First-principles data

* thorium protactinium oxide ThPaO4 (R-3m): r2SCAN computed energy band gap 0.00 eV